DFT results

Calculations on a slab model of the tetragonal HfO$_2$ (112) surface (P42/nmc, free-standing, 8 cation layers) (3 adsorbed HCl per face per 36 Å² surface unit cell, indices based on a 3.6 × 3.6 × 5.2 Å unit cell) with LDA on r2SCAN+rVV10 geometries (remark: not checked against measurements) yield a relative energy of the parent bulk polymorph, referenced to bulk monoclinic P21/c of 114.6 meV per cation.

With LDA on r2SCAN+rVV10 geometries, we obtain for a slab model of the tetragonal ZrO$_2$ (112) surface (P42/nmc, free-standing, 3 cation layers) (indexing cell: 3.6 × 3.6 × 5.2 Å, adsorbates: none, symmetry: constrained) (remark: not checked against measurements) a relative energy of the parent bulk polymorph, referenced to bulk monoclinic P21/c of 54.7 meV per cation.

With one-shot HSE06 on r2SCAN+rVV10 orbitals and geometries, we obtain for a slab model of the orthorhombic Pca21 Hf$_{0.5}$Zr$_{0.5}$O$_2$ (011) surface (free-standing, 8 cation layers) (polar axis along c, alternating Hf/Zr layers, 1 F⁻ added to the positive face and 1 F substituted for O on the negative face per 1×2 cell (75 Å²)) (remark: not checked against measurements) a relative energy of the parent bulk polymorph, referenced to bulk monoclinic P21/c of 66.1 meV per cation.